Computed values

| Compound | Space group | Case | Theory | Result |
|---|---|---|---|---|
| CuKO2 (100) surface | Cmcm | 8.9 Å thick film | r2SCAN+D3(BJ)-ATM | γ_surf 0.36 J/m2 |
| PtSc6Se2 (10-10) surface | P-62m | 12.9 Å thick film | MS-B86bl | E_vac − EF 3.13 eV |